First-principles data

formula	symmetry	method	electronic DOS in a window of about ±0.4 eV centered on the Fermi energy [states/eV per atom]	spin polarisation near the Fermi level [%]	maximum local spin moment [Bohr magnetons]
Cr$_{2}$MnSb$_{3}$	P$\bar{3}$m1	DFT (PBEsol)	0.635	6.71	2.772